First-principles data

r²SCAN+rVV10 run on α-cristobalite SiO2(101) with 4.9 single Si-OH groups per nm², reaction O-H* + BCl3 → O-BCl2* + HCl (first ligand exchange), in-plane supercell area 1.63 nm² (remark: other bonds change too) finished: length of the new B-O bond in the product = 1.34 Å